DFT results

orthorhombic Ca3ScTe4 (space group Cmmm) | r²SCAN+rVV10 | average Bader volume of Ca: 14.5 Å3 | average Bader volume of Sc: 13.3 Å3 | average Bader volume of Te: 45.5 Å3
orthorhombic Lu2O2(CO3) (space group Cmcm) | r2SCAN meta-GGA | average Bader volume of Lu: 11.8 Å3 | average Bader volume of C: 3.2 Å3 | average Bader volume of O: 13.0 Å3
rhombohedral MgSi2 (space group R-3m) | r2SCAN meta-GGA | average Bader volume of Mg: 6.7 Å3 | average Bader volume of Si: 25.4 Å3
rhombohedral TlYGa2I6 (space group R3) | r²SCAN+rVV10 | average Bader volume of Tl: 33.7 Å3 | average Bader volume of Y: 16.1 Å3 | average Bader volume of Ga: 24.0 Å3 | average Bader volume of I: 51.0 Å3
Ni2HfGeO6 (space group R3) | r²SCAN+U | average Bader volume of Ni: 8.9 Å3 | average Bader volume of Hf: 9.9 Å3 | average Bader volume of Ge: 6.2 Å3 | average Bader volume of O: 11.6 Å3
trigonal Zr2Ni4GaAl (space group P-3m1) | r2SCAN meta-GGA | average Bader volume of Zr: 13.5 Å3 | average Bader volume of Ni: 16.4 Å3 | average Bader volume of Ga: 14.7 Å3 | average Bader volume of Al: 8.0 Å3
triclinic C13H20ClGaN2O2 (space group P-1) | r²SCAN+rVV10 | average Bader volume of N: 12.7 Å3 | average Bader volume of H: 6.5 Å3 | average Bader volume of Ga: 8.5 Å3 | average Bader volume of C: 9.1 Å3 | average Bader volume of O: 14.8 Å3 | average Bader volume of Cl: 31.9 Å3
tetragonal Ir4Zn2GaGe (space group P4/mmm) | r2SCAN meta-GGA | average Bader volume of Ir: 17.5 Å3 | average Bader volume of Zn: 9.3 Å3 | average Bader volume of Ga: 9.8 Å3 | average Bader volume of Ge: 10.9 Å3
orthorhombic K2Cu2HfTe4 (space group C222) | r²SCAN+rVV10 | average Bader volume of K: 22.5 Å3 | average Bader volume of Cu: 16.9 Å3 | average Bader volume of Hf: 16.2 Å3 | average Bader volume of Te: 43.1 Å3
monoclinic Sr8V6O19 (space group C2) | r²SCAN+U | average Bader volume of Sr: 16.0 Å3 | average Bader volume of V: 7.4 Å3 | average Bader volume of O: 13.2 Å3
tetragonal Ti4Nb4Rh (space group I4/mmm) | r2SCAN meta-GGA | average Bader volume of Ti: 12.3 Å3 | average Bader volume of Nb: 19.9 Å3 | average Bader volume of Rh: 22.6 Å3
MgRh6SiAs3 (space group P-6m2) | r2SCAN meta-GGA | average Bader volume of Mg: 6.3 Å3 | average Bader volume of Rh: 16.3 Å3 | average Bader volume of Si: 9.5 Å3 | average Bader volume of As: 16.6 Å3